Computed values

## Y6As5S (space group C2/m)
r2SCAN results
C46: 18.0 GPa

## IrSi (space group P21/c)
r2SCAN results
C46: 42.1 GPa

## SnTa3 (space group Pm-3n)
r2SCAN results
C11: 301 GPa
C12: 136 GPa
C44: 20.7 GPa

## Se3Ti2 (space group P21/m)
r2SCAN results
C44: 45.7 GPa
C55: 39.4 GPa
C66: 36.0 GPa
C15: 0.7 GPa
C25: 4.2 GPa
C35: 10.5 GPa

## MgHf2S4 (space group C2/m)
r2SCAN results
C46: -1.0 GPa

## Fe4RhIr3 (space group Pmmm)
r2SCAN results
C44: 46.7 GPa
C55: 161 GPa
C66: 161 GPa

## GeRb3S3 (space group C2/m)
r2SCAN+rVV10 results
C46: -2.3 GPa

## BaPd2O4 (space group I41/a)
r2SCAN results
C16: 15.3 GPa